RPBE//rev-vdW-DF2 predicts that CH₃CH(CH₃)OH* → CH₃C(CH₃)OH* + H* on Ru(0001) with 1.9 nm⁻² of preadsorbed 1,3-cyclohexadiene (1.59 nm² cell, chd: 1,3-cyclohexadiene) (remark: the clean surface's cell may differ in width) has a transition-state energy relative to that on the clean surface, both referenced to the gas phase of 0.33 eV.
r2SCAN+rVV10 predicts that zinc blende AlN co-doped with 4.17% Ca and 4.17% Ge on the cation sites (fully relaxed Al₄₄Ca₂Ge₂N₄₈ supercell, one special quasi-random structure) has a mean Bader charge on Al atoms of 2.49 e, a mean Bader charge on Ge atoms of 2.03 e, a mean Bader charge on Ca atoms of 1.40 e and a mean Bader charge on N atoms of -2.43 e.
r2SCAN with semicore states gives an O atom (bonded to 1 In, 1 Ga and 1 Zn at 1.87 to 2.14 Å) in amorphous In-Ga-Zn oxide (In:Ga:Zn = 2:3:1) (defect-free, quenched sample 7) (remark: such values missed their lab check; a learned potential made the glass) a ¹⁷O QCC (C_Q) of -4.43 MHz.
r2SCAN + transition-state theory gives interstitial H in amorphous In-Ga oxide (In:Ga = 2:1) (180-atom sample no. 6) (remark: a learned potential made the glass; the activation energy is too high, to judge by measurements) a log₁₀ Dq (cm² s⁻¹), q = +1, at 100 °C of -19.1, a log₁₀ Dq (cm² s⁻¹), q = +1, at 200 °C of -15.2, a log₁₀ Dq (cm² s⁻¹), q = +1, at 300 °C of -12.7 and a log₁₀ Dq (cm² s⁻¹), q = +1, at 400 °C of -11.0.
DFT (r2SCAN) gives Li at an interstitial site complexed with a Ge vacancy in diamond-cubic Ge (overall spin moment 1 μB when the defect charge is -2, 0 μB when it is -3) (remark: less sure for a partly filled level; depends on the cell's size; such energies were too low in their lab check) a vertical absorption energy for exciting an electron from the defect at charge -3 to the conduction band of 0.10 eV, a photon energy of vertical emission on hole capture at charge -3, if radiative of 0.35 eV and a vertical valence-band-to-defect transition energy, initial charge -2 of 0.42 eV.
r2SCAN+rVV10 gives the band of the bend of OH bonded to Ti (mixed with the torsion of OH bonded to Ti; the 3rd highest in wavenumber of 4 such; 2 modes per cell) on hydroxylated anatase TiO₂(001) with 4.7 terminal OH groups per nm² (in-plane cell area of 1.3 nm²) (remark: such values missed their lab check in r2SCAN+rVV10; the real surface's full reconstruction is left out) an intensity-weighted harmonic frequency ΣI_iω_i/ΣI_i of 751 cm⁻¹ and an ω_harm (D in place of H) of 549 cm⁻¹.
r2SCAN molecular dynamics gives one impact of a neutral 25 eV Ar atom on reconstructed β-Si₃N₄(0001) without any termination (incident along the surface normal, impact point 0.1 Å from the centre of the widest gap among the topmost atoms, path 0.24 Å from N at 1.7 Å below the top and 1.54 Å from Si at 1.9 Å below the top, substrate at 0 K) (remark: not checked against measurements; one trajectory, not a mean) a kinetic energy of the scattered Ar of 3.67 eV, a scattered Ar energy normalized to its incident energy of 14.7 %, an off-normal exit angle of the reflected Ar projectile of 25 degrees and an angular deflection of the scattered argon from its initial direction of 155 degrees.
HSE06 on r2SCAN geometries predicts that a Zn atom (bonded to 4 O; 3.32 Å from the defect) at interstitial H (charge -1; as H on metal; nearest metals Zn at 1.7 Å, Zn at 1.7 Å, Ga at 2.9 Å, Zn at 3.2 Å and Zn at 3.2 Å) in gallium zinc oxide (amorphous, 1 Ga per 5 Zn) (remark: such values missed their lab check; a learned potential made the glass; usually not the lowest form at this charge) has a ⁶⁷Zn C_Q of 19.4 MHz.
rev-vdW-DF2//r2SCAN+rVV10 predicts that the reaction O-H* + Zr(NEt2)4 → O-Zr(NEt2)3* + HNEt2 (first ligand exchange) on hydroxylated ZrO₂(1̄11) of the monoclinic phase, with 4.5 bridging OH groups per nm² (in-plane supercell area of 1.33 nm²) (remark: not checked against measurements) has a ΔE from infinitely separated reactants to infinitely separated products of -2.40 eV, an E(separated products) − E(separated reactants) at the best site found of -2.48 eV and an energy of reaction with all products still adsorbed, relative to the isolated reactants of -2.33 eV.
r2SCAN+rVV10 predicts that a Cl atom (bonded to Ta; Cl-Ta 2.26 Å) of intact adsorbed TaCl5 on Si0.5Ge0.5(100)-(2×1), with one H on each dimer atom (coverage 0.82 per nm²) (remark: one random arrangement of the alloy) has a vertical distance above the highest heavy atom of the adsorbate-free surface of 5.3 angstrom.
DFT (r2SCAN) predicts that an O atom (bonded to 4 In; 3.92 Å from the defect) (the higher in coupling of 2 such) at two interstitial H from a split H2 (charge 0; as one H on metal and a hydroxyl; the metals nearest to either H are In at 1.8 Å, In at 2.6 Å, In at 2.6 Å, In at 2.6 Å and In at 2.7 Å) in amorphous In-Ga-Zn oxide (In:Ga:Zn = 4:1:1) (remark: such values missed their lab check; a learned potential made the glass) has a ¹⁷O QCC (C_Q) of 2.72 MHz and an electric field gradient asymmetry parameter of 0.25.
ωB97M-V/SMD//B3LYP-D4 gives the first intermediate in the aqueous cleavage of the Si-Si bond of SiF3-Si(SiH3)(GeH3)2 (a cluster model of SiGe) by HF2⁻ (3 further explicit waters, etchant at 1 mol/L, associative path; at this point: adduct) a Si-Si WBO (bond to leaving group) of 0.86, a charge of the central Si in Knizia's intrinsic atomic orbital scheme of 1.72 e and a leaving-silicon IAO charge of -0.20 e.